Calculated properties

interstitial O2 in a-InGaZnO with In:Ga:Zn = 2:1:3, at a void-edge site hosting molecular O2 (S = 1) at q = 0, one O coordinated to Zn at 2.39 Å and the other to no metal by HISS (remark: a learned potential made the glass; not checked against measurements, and a related check on crystals missed; one site in one model; includes a lasting rearrangement of the glass) => effective correlation energy U 0.23 eV
a Si vacancy near the interface of SiO2 on Si(111), 8.0 Å into the Si from interface 1, at a site bonded to 4 Si by DFT-r2SCAN (remark: one site in one model; the same calculation in HSE06 missed its lab check) => effective correlation energy U (charge +1) 0.18 eV
an O vacancy near the interface of monoclinic ZrO2(001) on amorphous SiO2, 0.6 Å into the amorphous SiO2 from interface 2, at a site bonded to 1 Si + 1 Zr by TASK (remark: one site in one model; not converged with the cell's size; the same calculation in HSE06 missed its lab check) => effective correlation energy U (charge +1) -1.22 eV
a Ga vacancy near the interface of pseudomorphic Al0.25Ga0.75N on GaN(0001), 1.0 Å into the Al0.25Ga0.75N from interface 2, the N face, (000-1), of GaN against Al0.25Ga0.75N, at a site bonded to 4 N by DFT-HSE06 (remark: one site in one model; the defect moves or rebonds away from this site; not converged with the cell's size; this method missed its lab check) => effective correlation energy U (charge +3) 0.98 eV
vacancy on a Mo site near the interface of amorphous HfO2 on monolayer MoS2, 3.0 Å deep in single-layer MoS2 (interface 1), S-coordinated site, CN = 6 by r²SCAN+rVV10 (remark: one site in one model; the carrier is trapped on other atoms nearby; not converged with the cell's size; the same calculation in HSE06 missed its lab check) => effective correlation energy U (charge -2) 0.61 eV, effective correlation energy U (charge -3) 0.33 eV
oxygen vacancy near the a-Al2O3/a-SiO2 interface, 4.7 Å from interface 1 in a-SiO2, coordinated by 2 Si by DFT-r2SCAN (remark: one site in one model; the carrier is trapped on other atoms nearby; its rebonding leaves an atom further out short of a bond; the same calculation in HSE06 missed its lab check) => effective correlation energy U (charge +1) -1.76 eV
substitutional N on an O site near the amorphous HfO2/amorphous In3GaZn2O8 interface, 0.5 Å deep in the a-HfO2 layer measured from interface 1, bonded to 2 Hf, 1 In and 1 Zn by DFT-HSE06 (remark: one site in one model; includes a wider rearrangement of the stack; this method missed its lab check) => effective correlation energy U (charge 0) -0.98 eV
interstitial H near the interface of Al2SiO5 on GaN(0001), 2.5 Å into the amorphous Al2SiO5 from interface 1, the Ga face, (0001), of GaN against Al2SiO5, bonded to 1 O at charge +1, bonded to 1 Al + 1 Si at charge -1 by HISS (remark: one site in one model; includes a wider rearrangement of the stack; the same calculation in HSE06 missed its lab check) => effective correlation energy U (charge 0) -3.96 eV